DFT results

formula, symmetry, system, theory, remark, transverse orbital magnetoresistance Δρ/ρ at Bλ = 100 T nm (averaged over three axes) [%], transverse orbital magnetoresistance Δρ/ρ at Bλ = 1000 T nm (averaged over three axes) [%], "orbital Δρ/ρ (B ∥ I, three-axis average, Bℓ = 100 T nm) [%]", "orbital Δρ/ρ (B ∥ I, three-axis average, Bℓ = 1000 T nm) [%]"
Nb5Pt3O, P63/mcm, r2SCAN structure, HSE06 + Boltzmann transport with a constant mean free path, not checked against measurements, 5.8, 120, 2.9, 41
Nb5GaSn2, I4/mcm, r2SCAN structure, r2SCAN+SOC + Boltzmann transport with a constant mean free path, not checked against measurements, 3.5, 70, 1.4, 20
V2IrB2, Pnnm, "r2SCAN structure, axes c < a < b", LAK + Boltzmann transport with a constant mean free path, not checked against measurements, 1.9, 40, 0.88, 17
alpha-ThSi2-type LaGe2, I41/amd, r2SCAN structure, PBEsol + Boltzmann transport with a constant mean free path, not checked against measurements, 3.5, 89, 1.9, 31
Ag, -, r2SCAN structure, r2SCAN+SOC + Boltzmann transport with a constant mean free path, not checked against measurements, 0.042, 2.2, 0.082, 4.2
LaNi2Al3, Cmcm, "r2SCAN structure, axes c < b < a", HSE06 + Boltzmann transport with a constant mean free path, not checked against measurements, 2.0, 56, 1.1, 19
B2 RuGa, Pm-3m, r2SCAN structure, PBEsol + Boltzmann transport with a constant mean free path, not checked against measurements, 0.32, 13, 0.10, 2.1
Pd2Ga, Pnma, "r2SCAN structure, axes b < a < c", r2SCAN+SOC + Boltzmann transport with a constant mean free path, not checked against measurements, 2.6, 59, 1.0, 19
YHg3, P63/mmc, r2SCAN structure, HSE06 + Boltzmann transport with a constant mean free path, not checked against measurements, 2.2, 61, 0.96, 19
BaAu, Pnma, "r2SCAN structure, axes b < c < a", HSE06 + Boltzmann transport with a constant mean free path, not checked against measurements, 2.5, 80, 1.3, 27
Ag3BO3, R32, r2SCAN structure, LAK + Boltzmann transport with a constant mean free path, "not checked against measurements; its Fermi surface is small, so slight doping could change this greatly; the lattice has imaginary phonons at 295 K in one or more functionals", 0.67, 41, 0.11, 4.9
WC-type MoP, -, r2SCAN structure, PBEsol + Boltzmann transport with a constant mean free path, not checked against measurements, 0.17, 8.2, 0.054, 3.2
rock-salt YS, -, r2SCAN structure, PBEsol + Boltzmann transport with a constant mean free path, not checked against measurements, 0.56, 10, 0.28, 2.3
Ca2MgPd2, Immm, "r2SCAN structure, axes a < b < c", r2SCAN+SOC + Boltzmann transport with a constant mean free path, not checked against measurements, 1.3, 33, 0.73, 14
β-Ta2H, -, "r2SCAN structure, axes a < b < c", LAK + Boltzmann transport with a constant mean free path, not checked against measurements, 0.48, 19, 0.19, 8.2
Y2CdGe2, P4/mbm, r2SCAN structure, PBEsol + Boltzmann transport with a constant mean free path, not checked against measurements, 2.2, 52, 0.92, 16
ordered Mg0.75Hg0.25, R32, r2SCAN structure, r2SCAN + Boltzmann transport with a constant mean free path, not checked against measurements, 9.2, 150, 4.9, 59
La3Pd4Zn4, Immm, "r2SCAN structure, axes a < b < c", r2SCAN + Boltzmann transport with a constant mean free path, not checked against measurements, 3.6, 79, 1.7, 23
triclinic IrTe2, P-1, "r2SCAN structure, axes a < b < c", r2SCAN + Boltzmann transport with a constant mean free path, "not checked against measurements; without dispersion, so weakly bound layers or chains may lie too far apart", 3.3, 87, 1.6, 27
Ni3Pb2S2, R-3m, r2SCAN structure, LAK + Boltzmann transport with a constant mean free path, not checked against measurements, 2.9, 100, 1.2, 20
HfB12, Fm-3m, r2SCAN structure, r2SCAN + Boltzmann transport with a constant mean free path, not checked against measurements, 0.27, 12, 0.13, 5.3
Nb2CS2, R-3m, r2SCAN structure, LAK + Boltzmann transport with a constant mean free path, "not checked against measurements; without dispersion, so weakly bound layers or chains may lie too far apart", 1.6, 54, 0.76, 20
C14 Laves phase KAu2, P63/mmc, r2SCAN structure, r2SCAN+SOC + Boltzmann transport with a constant mean free path, not checked against measurements, 0.83, 31, 0.22, 6.6
ScAuGe, P63mc, r2SCAN structure, LAK + Boltzmann transport with a constant mean free path, not checked against measurements, 1.3, 69, 0.21, 6.2
Lu3Ge4, Cmcm, "r2SCAN structure, axes a < b < c", r2SCAN+SOC + Boltzmann transport with a constant mean free path, not checked against measurements, 3.0, 61, 0.71, 9.9
Pt2Mo-type VNi2, Immm, "r2SCAN structure, axes a < b < c", PBEsol + Boltzmann transport with a constant mean free path, not checked against measurements, 0.48, 17, 0.36, 12
LaTe3, Cmcm, "r2SCAN structure, axes a < c < b", LAK + Boltzmann transport with a constant mean free path, "not checked against measurements; without dispersion, so weakly bound layers or chains may lie too far apart", 2.3, 95, 0.51, 17
Zr5InPb3, P63/mcm, r2SCAN structure, r2SCAN + Boltzmann transport with a constant mean free path, not checked against measurements, 4.4, 73, 2.0, 24
Ca2Cu2Ga, Immm, "r2SCAN structure, axes a < b < c", HSE06 + Boltzmann transport with a constant mean free path, not checked against measurements, 1.9, 51, 0.88, 19
La3Ga, Pm-3m, r2SCAN structure, HSE06 + Boltzmann transport with a constant mean free path, not checked against measurements; the lattice has imaginary phonons at 295 K in one or more functionals, 1.7, 38, 1.4, 27
Zr3Al4C6, R-3m, r2SCAN structure, HSE06 + Boltzmann transport with a constant mean free path, not checked against measurements, 3.1, 91, 1.5, 28
CrB-type VB, -, "r2SCAN structure, axes c < a < b", r2SCAN + Boltzmann transport with a constant mean free path, not checked against measurements, 1.4, 47, 0.96, 30